Calculated properties

When the (110) surface of 3C-SiC (space group F-43m) (20.1 Å film, hydrogen-capped) is calculated with r2SCAN, the electron affinity (EA) is 3.32 eV.
When bulk Bi2Se3 (R-3m) is measured, the band gap is 0.3 eV (298 K). When a bismuth triselenide(100) slab (space group Pnma) (11.6-Å-thick slab) is calculated with HSE06, the calculated minimum vertical band gap is 1.572 eV.
We ran PET-OMat-S (machine-learned potential) on a neutral Cd vacancy in CdZnS2 (space group P3m1) (36-atom cell, from the pure elements) and found that its formation energy E_f is 3.50 eV.
We ran PET-OMat-S (machine-learned potential) on a nanosheet of ordered WSe₁.₅Te₀.₅ (space group C2/m) (1-layer slab) (remark: doubtful: it includes the strain energy of another functional's geometry) and found that its formation energy from the elements is -0.42 eV/atom.
We ran RPBE on neutral antisite Sn on the Si sublattice in CGeSiSn (space group P3m1) (supercell size: 36 atoms) and found that its density of electronic states g(E) within roughly 0.4 eV on either side of the Fermi level is 0.086 states/eV per atom.
We ran PBEsol on AlInN₃Sc (space group P3m1) and found that its bulk modulus B0 is 213 GPa.
When a GeSbZr(100) slab (space group P4/nmm) (5.7-Å-thick slab) is calculated with PBEsol, the E_surf is 1.59 J m⁻².
When a cobalt monoboride(001) slab (space group Pnma) (7.8-Å-thick slab) is calculated with PBE, the WF is 4.83 eV.
We ran MS2 on a Cu₃Sn(0001) slab (space group P6₃/mmc) (4.2-Å-thick slab) and found that its density of electronic states g(E) within roughly 0.2 eV on either side of the Fermi level is 0.519 states/eV per atom.
We ran WC on Ba4Se3S5 (space group P1) and found that its calculated band gap Eg is 0.75 eV.
We ran PBE0@PBE on a nanosheet of ordered Hf₀.₅Zr₀.₅Se₂ (space group C2/m) (2 monolayers) and found that its calculated minimum vertical band gap is 1.793 eV.
When ordered HgS₀.₄Se₀.₄Te₀.₂ (space group Imm2) is calculated with PBEsol, the formation energy from the elements is -0.16 eV/atom.